Simulation summary

Al2BaSi2 in #139 was studied in DFT-PBEsol (remark: without LO-TO splitting), where its top zone-centre optical mode equals 346 cm⁻¹. Within PET-OMAD-S (machine-learned potential), ZnCdS2 in #115 (remark: without LO-TO splitting) is found to have a top zone-centre optical mode of 304 cm⁻¹. Within DFT-PBEsol, elemental bismuth-I (under 1 GPa) (remark: without LO-TO splitting) is found to have a top zone-centre optical mode of 97 cm⁻¹. As measured, Bi (rhombohedral, R-3m) at ambient pressure has a highest zone-centre phonon of 90 cm⁻¹ (single crystal, 300 K, Raman scattering). Within DFT-PBEsol, D022 niobium trialuminide (remark: without LO-TO splitting) is found to have a top zone-centre optical mode of 360 cm⁻¹.